gas-phase dissociative electron attachment e⁻ + Rh(thd)(CO)2 → Rh(thd)(CO)⁻ + CO, thd: 2,2,6,6-tetramethyl-3,5-heptanedionato by B2GP-PLYP-D3(BJ)//ωB97X-D3(BJ) (remark: not checked against measurements) => thermochemical onset at 0 K 0.61 eV
gas-phase reaction Ge(NEtMe)4 + H2O → Ge(NEtMe)3(OH) + HNEtMe by transition-state theory on ωB97M(2)//PBE0-D3(BJ) (remark: not checked against measurements; the barrier from the reactants' complex may be much higher) => base-10 logarithm of the per-molecule reaction rate in s⁻¹ at 200 °C and p(co-reactant) = 100 Pa -5.9, base-10 logarithm of the per-molecule reaction rate in s⁻¹ at 300 °C and p(co-reactant) = 100 Pa -4.4, base-10 logarithm of the per-molecule reaction rate in s⁻¹ at 400 °C and p(co-reactant) = 100 Pa -3.4
CH3CCH adsorbed on Si-terminated MnP-type RhSi(011) (axes b < a < c) by detailed balance with unit sticking on RPBE//rev-vdW-DF2 (remark: the same calculation in rev-vdW-DF2 missed its lab check on binding energies) => log10 of the thermal desorption rate constant k_des in s⁻¹ at 200 °C 4.8, log10 of the thermal desorption rate constant k_des in s⁻¹ at 300 °C 7.1, log10 of the thermal desorption rate constant k_des in s⁻¹ at 400 °C 8.6
PH3_ads → PH2_ads + H_ads on aluminum-terminated RuAl(100) by rev-vdW-DF2 (remark: further bonds break past the saddle) => r(P···H) of the scissile bond in the transition structure 3.55 Å, rigid-slab imaginary frequency at the first-order saddle point, given as a positive number 133 1/cm, Q_ads^TS (Bader, net) -1.79 e, ZPE(TS) − ZPE(reactant state) -0.10 eV
a-InGaZnO4 at a low density of 5.24 g/cm³, Zn atom (bonded to 3 O; 2.32 Å from the defect) at an O vacancy holding one H (charge +1; as H on metal; the missing O was bonded to 1 In and 2 Zn; nearest metals In at 1.9 Å, Zn at 2.2 Å, Zn at 2.3 Å, Zn at 3.3 Å and In at 4.1 Å) by LAK on r2SCAN geometries (remark: such values missed their lab check; a learned potential made the glass; includes a lasting rearrangement of the glass) => ⁶⁷Zn quadrupole coupling C_Q (eQV_zz/h) 49.3 MHz
an isolated pair of neutral Na and Ru atoms, lowest electronic state found, the interaction energy over the bare nuclei's repulsion by scalar-relativistic r2SCAN (remark: not checked against measurements) => screening function χ at an internuclear separation of 0.2 Å 0.259, screening function χ at an internuclear separation of 0.25 Å 0.199, screening function χ at an internuclear separation of 0.3 Å 0.156, screening function χ at an internuclear separation of 0.35 Å 0.125, screening function χ at an internuclear separation of 0.4 Å 0.102, screening function χ at an internuclear separation of 0.45 Å 0.0843
reaction [Co(H2O)6]²⁺ + C3H2O4²⁻ ⇌ [Co(C3H2O4)(H2O)4] + 2 H2O in aqueous solution, ligand, in any protonation state: malonate by ωB97M-V/C-PCM//B3LYP-D4 with no outer waters (remark: the same calculation in ωB97M-V/SMD missed its lab check) => log₁₀ K_bind (25 °C) 18.8
vapor-phase SiH2 insertion into a bond of TiCl4 producing Ti(SiH2Cl)Cl3 by PBE0-D3(BJ)//ωB97X-D3(BJ) (remark: the same calculation in ωB97M-V missed its lab check on transition metals' reaction enthalpies) => H(products) − H(reactants) at 298 K -174.0 kJ/mol
C replacing O, with added F, close to the interface of the a-SiO2/a-InGaZnO4 heterostructure, model no. 2, 4.0 Å from interface 1 on the amorphous InGaZnO4 side by HSE06 (remark: one site in one model) => net spin polarization N↑ − N↓ in charge state +3 0.00 μB
gas-phase DI channel e⁻ + HfH2F → 2e⁻ + HfHF⁺ + H by CCSD(T)//ωB97X-D3(BJ) (remark: not checked against measurements; a structure keeps a stray imaginary mode) => thermochemical onset at 0 K 10.37 eV
α-cristobalite SiO2(101) terminated by 4.9 non-geminal single silanol groups per nm², reaction O-SiMe2(NMe2)* + H → O-SiMe2* + HNMe2 (ligand's removal by a hydrogen atom; following O-H* + SiMe2(NMe2)2 → O-SiMe2(NMe2)* + HNMe2; the grafted Si is bonded to one O of the surface), in-plane supercell area 1.63 nm² by r2SCAN+rVV10 (remark: not checked against measurements; the saddle covers only part of the step) => activation barrier from the adsorbed state 0.16 eV, saddle-point energy relative to the separated reactants 0.07 eV, reverse activation energy from the adsorbed products 0.02 eV, maximum uphill energy along the full pathway through desorption, from any state to any later one 0.46 eV
GaAs(110)–HfO2 interface structure, O atom (bonded to 2 Hf at 1.93 to 1.94 Å with an angle of 144°; 2.6 Å into the amorphous HfO2 from the interface) in a stack by HSE06 (remark: one small model of the interface) => oxygen partial atomic charge (IAO scheme, ground state) -0.73 e